First-principles data

| Compound | System | Functional | Remark | Segregation-induced change in GB specific resistance [fΩ m²] | Specific resistance [fΩ m²] | Average probability that an electron coming from the (10 -6 -4 1) grain is reflected [%] | Average probability that an electron coming from the (8 -6 -2 -9) grain is reflected [%] | Landauer conductance per unit area [×10¹⁵ S/m²] |
|---|---|---|---|---|---|---|---|---|
| chlorine at the asymmetric (10 -6 -4 1)/(8 -6 -2 -9) grain boundary with 70° misorientation in hexagonal close-packed ruthenium | lowest-lying configuration found, 1.99 solute atoms nm⁻² | r2SCAN + Landauer transport | this method missed its lab check on pure metals' clean boundaries; the solute changed the boundary's structure | 0.146 | 0.906 | 56.2 | 61.5 | 0.6496 |